{"formula": "pristine Al(111) surface", "case": "reaction F* + SiF3* → SiF4 (ligand's removal by a reducing agent's fragment; following SiF4 → SiF3* + F*; the grafted Si is bonded to one Al of the surface), A = 1.10 nm² per surface cell", "xc": "RPBE//r²SCAN+rVV10", "remark": "not checked against measurements; other bonds change too; the reference surface isn't in its lowest form", "reverse activation energy from the adsorbed products [eV]": 0.36}
{"formula": "silicon (100) surface in the 2×1 reconstruction with one chlorine atom at each end of every dimer", "case": "etch step ClF(g) → Cl (on the site's neighbour Si and a further Si) + F (on the site's own Si), with the surface's Si-Si parted, and Si-Cl formed (the first reaction of ClF near the Si-Si dimer bond of (*Si)2(*SiCl)SiCl), simulation cell of 1.18 nm²", "xc": "rev-vdW-DF2//r²SCAN+rVV10", "remark": "r2SCAN+rVV10 missed its lab check on barriers; a ligand bridges two atoms, which the equation doesn't show; a state is metallic, and so sensitive to the k-mesh; another bond may react more easily", "Ea,rev [eV]": 2.88}